Task: estimate the HSE result for an iron interstitial defect in monoclinic hafnium oxide (charge -1, spin 1/2, about C1 symmetry, nucleus: Hf with 7 O at 2.10 to 2.26 Å and 1 Fe at 2.70 Å, 2.7 Å from the atom with the most spin).
Answer: net spin on the atom (in its Voronoi cell) -0.091 electrons, net s spin on the atom (in its PAW sphere) -0.001 electrons, net p spin on the atom (in its PAW sphere) -0.002 electrons and net d spin on the atom (in its PAW sphere) -0.080 electrons

Q: What does HSE06 on r2SCAN geometries give for a Zn atom (bonded to 3 O; to 4 O without the defect; 1.82 Å from the defect) at an O vacancy (charge 0; the missing O was bonded to 2 Ga and 2 Zn; nearest metals Ga at 1.2 Å, Zn at 1.8 Å, Zn at 1.9 Å, Ga at 2.6 Å and Ga at 2.9 Å) in low-density non-crystalline InGaZnO₄ (mass density 5.53 g/cm³) (remark: such values missed their lab check; a learned potential made the glass)?
A: The quadrupole coupling C_Q of ⁶⁷Zn is 15.8 MHz.

Task: estimate the ωB97M-V//r2SCAN+rVV10 result for Al(NMe2)3 adsorbed on α-cristobalite SiO2(101) with 4.9 single silanols per nm² (coverage 0.61 per nm², intact) (remark: the same calculation in r2SCAN+rVV10 missed its lab check; counts from the monomer, though the vapour can be largely dimers; at best metastable, as a reacted form is lower in r2SCAN+rVV10).
Answer: adsorption energy (negative if bound) -1.48 eV

Task: estimate the transition-state theory on optB88-vdW//r2SCAN+rVV10 result for (1,3-cyclohexadiene)(p-cymene)ruthenium adsorbed on a full inhibitor layer of acetic acid (bound by AcOH → C2H3O2* + ½ H2; 7.6 per nm²), less one molecule per cell, on clean (0001) surface of ruthenium (A = 1.57 nm² per cell) (remark: not checked against measurements; with estimated vibrations).
Answer: log10 of the rate constant of molecular desorption in s⁻¹ (150 °C) 11.5 and log10 of the rate constant of molecular desorption in s⁻¹ (250 °C) 13.0

Task: estimate the HSE06//r2SCAN+rVV10 result for the reaction OH(surface) + 1/2 Cl2(g) → Cl(surface) + 1/2 O2(g) + 1/2 H2(g) on one-OH-one-H-per-dimer Si(100)-(2×1) with all OH on the same side of the row, after 0.8 nm⁻² of the OH is displaced by Cl (surface area of 1.18 nm² per cell) (remark: r2SCAN+rVV10 missed its lab check on metals).
Answer: mean reaction energy (from zero up to this coverage) 1.45 eV

Task: estimate the transition-state theory on rev-vdW-DF2//r2SCAN+rVV10 result for the reaction [C5H13O2Si]* + Ru(tmm)(CO)3 → [C5H13O2Si]Ru(tmm)(CO)2* + CO (Ru(tmm)(CO)3 = tricarbonyl(trimethylenemethane)ruthenium) at a full inhibitor layer of trimethoxy(propyl)silane (bound by Si(nPr)(OMe)3 → SiC5H13O2* + CH2O* + ½ H2; 2.0 per nm²) on clean (110) surface of molybdenum (1.54 nm² slab cell, gas phase at 10 Pa) (remark: not checked against measurements; from a constrained structure, not a true saddle; with estimated vibrations).
Answer: log10 of the rate constant of the reaction from the adsorbed state in s⁻¹ (250 °C) -7.7

Task: estimate the r2SCAN+rVV10 on rev-vdW-DF2 geometries result for an ordered monolayer of the thiol C18H38S (R-SH → RS* + ½ H2, R = octadecyl) on pristine (100) facet of Cu (coverage 3.94 molecules nm⁻², 1 per surface cell) (remark: this kind of calculation missed its lab check; without the metal adatoms that real thiolates bind; such changes were mostly too negative).
Answer: change in work function on coating -1.55 eV